DFT results

We ran r2SCAN+rVV10 on Mg8SbP3N12 (space group Cm) and found that its formation energy per atom is -0.99 eV atom⁻¹.
When CoKO2 (space group P4/nmm) is calculated with r²SCAN, the modulus of rigidity is 23 GPa and the Young's modulus (Y) is 62 GPa.
We ran r²SCAN on Co3Si (space group Pmmm) and found that its formation energy per atom is -0.23 eV atom⁻¹.
When Mn3Y2Te3O18 (space group R32) is calculated with r2SCAN+rVV10, the mass per unit volume is 5.26 g/cc, the energy above the lowest-energy combination of other phases is 17 meV/atom and the cohesive energy per atom is 5.00 eV atom⁻¹.
We ran r²SCAN on Ca2PbF6 (space group P-6) and found that its formation energy per atom is -3.64 eV atom⁻¹.
We ran r2SCAN+U on Mo2SiO4 (space group Fddd) and found that its modulus of rigidity is 58 GPa and its Young's modulus (Y) is 150 GPa.
When AuMgCs2As (space group P4/nmm) is calculated with HSE, the calculated electronic band gap is 1.13 eV.
We ran r²SCAN on VTiGe (space group I4/mmm) and found that its modulus of rigidity is 69 GPa and its Young's modulus (Y) is 179 GPa.
When a (211)-oriented surface of TiAlAcSrO6 (space group F-43m) is calculated with r²SCAN, the surface energy is 1.52 J/m².
We ran r²SCAN on Sn2CoY (space group P2_1/m) and found that its mass per unit volume is 7.24 g/cc, its cohesive energy per atom is 4.23 eV atom⁻¹ and its total DOS at the Fermi energy is 0.297 per eV per atom.
We ran r²SCAN on MoSi2O7 (space group Cc) and found that its mass per unit volume is 2.99 g/cc, its energy above the lowest-energy combination of other phases is 38 meV/atom and its cohesive energy per atom is 6.09 eV atom⁻¹.
We ran r2SCAN+D4 on vanadium pentoxide (space group C2/m) and found that its modulus of rigidity is 27 GPa and its Young's modulus (Y) is 69 GPa.
When zinc blende ZnTe is calculated with r2SCAN+rVV10, the net magnetization is 0.00 μB/atom.
We ran r²SCAN on La4O5Te (space group P-3m1) and found that its mass per unit volume is 6.56 g/cc, its energy above the lowest-energy combination of other phases is 72 meV/atom and its cohesive energy per atom is 6.64 eV atom⁻¹.
We ran r2SCAN+rVV10 on K2BeSnSe4 (space group I-42m) and found that its volume per atom is 25.6 A^3/atom.
When Rh5Ag18GdF36 (space group C2/m) is calculated with r²SCAN, the volume per atom is 14.1 A^3/atom.